Calculated properties

Hf2N (#136), germanium dissolved at low concentration
functional: r²SCAN
solution energy of Ge relative to its pure element: 1.18 eV
Ge dissolution enthalpy under solute-saturated conditions: 3.09 eV
Ge impurity relaxation volume Ω_rel: 20.8 Å3

Hf2SnN MAX phase (P63/mmc), dilute Ge solute
functional: r²SCAN
solution energy of Ge relative to its pure element: -0.16 eV
Ge dissolution enthalpy under solute-saturated conditions: 1.13 eV
Ge impurity relaxation volume Ω_rel: -6.4 Å3

rock-salt HfN, germanium dissolved at low concentration
functional: r²SCAN
solution energy of Ge relative to its pure element: 3.02 eV
Ge dissolution enthalpy under solute-saturated conditions: 3.92 eV
Ge impurity relaxation volume Ω_rel: 15.5 Å3

Co3Fe (#221), germanium dissolved at low concentration
functional: r²SCAN
solution energy of Ge relative to its pure element: -0.11 eV
Ge dissolution enthalpy under solute-saturated conditions: 0.27 eV
Ge impurity relaxation volume Ω_rel: 1.3 Å3

W2N (#194), germanium dissolved at low concentration
functional: r²SCAN
solution energy of Ge relative to its pure element: 1.69 eV
Ge dissolution enthalpy under solute-saturated conditions: 1.69 eV
Ge impurity relaxation volume Ω_rel: 0.7 Å3

NiMgSi2 (#11), germanium dissolved at low concentration
functional: r²SCAN
solution energy of Ge relative to its pure element: 0.03 eV
Ge dissolution enthalpy under solute-saturated conditions: 0.53 eV
Ge impurity relaxation volume Ω_rel: 2.3 Å3

Ti2ScN3 (#71), germanium dissolved at low concentration
functional: r²SCAN
solution energy of Ge relative to its pure element: 2.95 eV
Ge dissolution enthalpy under solute-saturated conditions: 2.95 eV
Ge impurity relaxation volume Ω_rel: 1.8 Å3

Ru7B3 (#186), germanium dissolved at low concentration
functional: r²SCAN
solution energy of Ge relative to its pure element: 0.53 eV
Ge dissolution enthalpy under solute-saturated conditions: 1.08 eV
Ge impurity relaxation volume Ω_rel: 0.4 Å3